Computed values

We ran DD-RSH-CAM on a Si atom occupying an Al lattice site (Si_Al) in defect chalcopyrite CdAl₂Te₄ (I4̄) (site 2b at 0 0 0.5) and found that its donor level (0/+) above E_v is 1.97 eV, its donor level (0/+) below E_c is 0.92 eV, its acceptor level (-/0) above E_v is 2.12 eV and its acceptor level (-/0) below E_c is 0.77 eV.

We ran HSE06 on an I atom occupying a Te lattice site (I_Te) in orthorhombic Ba₂Ge₂Te₅ (Pna2₁) (site 4a at 0.08 0.7 0.55) (remark: further charges may be stable) and found that its transition level (-/+) above E_v is 1.18 eV and its transition level (-/+) below E_c is 0.17 eV.

We ran r2SCAN with HSE06 band edges on a Mg atom occupying a Sc lattice site (Mg_Sc) in hexagonal ScAl₃C₃ (P6₃/mmc) and found that its acceptor level (-/0) above E_v is 0.00 eV and its acceptor level (-/0) below E_c is 0.74 eV.

We ran r2SCAN on a W atom occupying a Hf lattice site complexed with interstitial O (W_Hf–Oᵢ) in monoclinic hafnia (P2₁/c) (remark: the host may rearrange around W_Hf–O_i(-3); the host may rearrange around W_Hf–O_i(-4)) and found that its transition level (4-/3-) above E_v is 4.77 eV.